crystal & symmetry & system & theory & remark & result \\
\hline
excess Co atom dissolved in P-doped SiO2 glass with P:Si of 1:8 & - & charge 0, mean over cells' lowest sites & r2SCAN+rVV10 on r2SCAN geometries & not checked against measurements; the glass is a bond-switching model & solution energy with bulk cobalt as the reference state 2.39 eV; E_sol vs. isolated Co atom -2.50 eV \\
orthorhombic titanium silicide (TiSi) & Pnma, #62 & Y_Ti, rich limits set by the pure elements or spontaneous vacancies, ignoring other compounds & RPBE on r2SCAN geometries & not checked against measurements & defect formation energy of dissolved Y, Ti-rich chemical potentials, bulk Y reference 1.03 eV; defect formation energy of dissolved Y, Si-rich chemical potentials, bulk Y reference -0.45 eV \\
hexagonal vanadium aluminum carbide (V2AlC) & P63/mmc, #194 & N at a vacancy trap on the V sublattice, N next to 3 Al and 2 V, including the vacancy's formation, N taken from NH3 with release of H2, removed V referred to the pure element & PBEsol on rescaled r2SCAN geometries & not checked against measurements & solution energy E_sol excluding zero-point energy 4.24 eV; energy of solution corrected for zero-point vibrations using r2SCAN frequencies 3.84 eV \\
cubic cobalt silicide (CoSi2) & Fm-3m, #225 & B at a vacancy trap on the Co sublattice, B next to 8 Si, including the vacancy's formation, B taken from B2H6 with release of H2, removed Co referred to the pure element & r2SCAN+rVV10 on rescaled r2SCAN geometries & not checked against measurements & solution energy E_sol excluding zero-point energy 1.40 eV; energy of solution corrected for zero-point vibrations using r2SCAN frequencies 1.03 eV \\
cubic ruthenium silicide (RuSi) & Pm-3m, #221 & Ni_Ru, rich limits set by the pure elements or spontaneous vacancies, ignoring other compounds & r2SCAN & not checked against measurements & defect formation energy of dissolved Ni, Ru-rich chemical potentials, bulk Ni reference 0.57 eV; defect formation energy of dissolved Ni, Si-rich chemical potentials, bulk Ni reference 0.30 eV \\
hexagonal zirconium boride (ZrB2) & P6/mmm, #191 & Sn_B & PBEsol on r2SCAN geometries & not checked against measurements; may not be converged with the cell's size & Sn impurity formation energy, referenced to bulk Sn and bulk B 6.80 eV \\
hexagonal tantalum nitride (Ta5N6) & P63/mcm, #193 & F at a vacancy trap on the N sublattice, F next to 4 Ta and 4 N, including the vacancy's formation, F taken from F2 gas, removed N referred to the pure element & PBEsol on rescaled r2SCAN geometries & not checked against measurements; the real crystal is probably full of vacancies, unlike this ideal one & solution energy E_sol excluding zero-point energy 0.00 eV; energy of solution corrected for zero-point vibrations using r2SCAN frequencies 0.02 eV \\
cubic Sc-Al compound ScAl & Pm-3m, #221 & Ru_Al, rich limits set by the pure elements or spontaneous vacancies, ignoring other compounds & optB86b-vdW on r2SCAN geometries & not checked against measurements & defect formation energy of dissolved Ru, Sc-rich chemical potentials, bulk Ru reference -1.56 eV; defect formation energy of dissolved Ru, Al-rich chemical potentials, bulk Ru reference -0.61 eV \\
an extra Ni atom in hydrogenated amorphous silicon carbide (SiC:H) with 42% H & - & charge -1, Fermi level at mid-gap, mean over cells' lowest sites & DD-PBE0 on r2SCAN geometries & not checked against measurements; the glass is a bond-switching model & E_sol vs. isolated Ni atom -1.84 eV \\
interstitial P in amorphous TiSi & - & relaxed from the largest voids, mean over sites & PBEsol on r2SCAN geometries & not checked against measurements; a learned potential made the glass & solution energy with bulk phosphorus as the reference state -0.54 eV \\
an extra Rh atom in amorphous LaAlO3 & - & charge -1, Fermi level at mid-gap, mean over cells' lowest sites & PBEsol on r2SCAN geometries & not checked against measurements; a learned potential made the glass & solution energy with bulk rhodium as the reference state 2.90 eV; E_sol vs. isolated Rh atom -3.77 eV \\
Mo2C & Pbcn & interstitial V & r2SCAN & not checked against measurements & E_sol(V) vs. bulk V 3.96 eV \\